Crystal  Symmetry  Case  Method  Remark  Result
tetragonal MgTiZn  P4/nmm  -  MACE-MPA-0 (machine-learned potential)  doubtful: it relaxed to a cell whose proportions differ from the given one's by over 8%  c44 53.23 GPa; Poisson's ratio from the Hill-averaged bulk and shear moduli 0.353; longitudinal sound speed in the polycrystalline material 4.636 km/s; aggregate shear-wave velocity VS 2.209 km/s; elastic-constant Debye temperature TD 284.6 K
trigonal MgCd3S3Se  P3m1  +2.4% equibiaxial strain in (0001)  SCAN0  -  theoretical electronic band gap 2.95 eV
YPdSi2  R-3m  -  GGA-PBEsol  -  direction-averaged ρλ 14.40 10⁻¹⁶ Ω m²; ρλ figure of merit for basal-plane transport 13.77 10⁻¹⁶ Ω m²; ρ0 × λ (∥ c) 15.87 10⁻¹⁶ Ω m²; Poisson's ratio from the Hill-averaged bulk and shear moduli 0.333; longitudinal sound speed in the polycrystalline material 5.490 km/s; aggregate shear-wave velocity VS 2.747 km/s
tetragonal RuPt  P4/mmm  -  PET-OMat-S (machine-learned potential)  -  lowest zone-centre optic mode frequency (negative when imaginary) 149.7 1/cm
cubic Ti6In2ON  Fm-3m  -  WC  doubtful: the smearing may have much effect on the result  net magnetic moment μ 0.00 μB/atom
monoclinic ordered Ge0.125Si0.875  Cm  -0.8% equibiaxial strain in (001)  GGA-PBEsol  without LO-TO splitting  top zone-centre optical mode 508 1/cm
orthorhombic NbVW2  Cmmm  -  MACE-MPA-0 (machine-learned potential)  -  modulus of rigidity (Hill average) 93.67 GPa; Young's modulus (Voigt–Reuss–Hill average) 252.8 GPa; Poisson's ratio from the Hill-averaged bulk and shear moduli 0.350; longitudinal sound speed in the polycrystalline material 5.527 km/s; aggregate shear-wave velocity VS 2.658 km/s; elastic-constant Debye temperature TD 352.9 K
orthorhombic Ga2Al2PAs3  Fmm2  +0.75% equibiaxial strain in (001)  OFR2  -  atomic volume 22.1 Å^3/atom
tetragonal Zn4S2SeTe  P-4m2  -  GGA-PBEsol  without LO-TO splitting  top zone-centre optical mode 306 1/cm
CdZnSnO4  Imma  -  PET-OMat-S (machine-learned potential)  -  bulk modulus B 120 GPa
monoclinic CaZnP  C2/m  +1% [010] uniaxial strain  HSE  -  longest Ca–X distance (X = first-shell neighbor) 3.255 Å; avg. transverse strain εT -0.272 %
tetragonal Cs4RbCuO2Se  P4/mmm  -  mBEEF  -  heat of formation -1.18 eV/atom
BaSeI  Immm  -  GGA-PBEsol  -  atomic volume 39.2 Å^3/atom
tetragonal SrCaMo2O8  I-4  -  revTPSS  -  theoretical electronic band gap 3.70 eV
tetragonal Zr4TiZn  P4/mmm  -  MACE-MPA-0 (machine-learned potential)  doubtful: it relaxed to a cell whose proportions differ from the given one's by over 8%; without LO-TO splitting  top zone-centre optical mode 176 1/cm
orthorhombic ordered Hg0.5Zn0.5S  Pmc2_1  -  PET-OMat-S (machine-learned potential)  -  heat of formation -0.46 eV/atom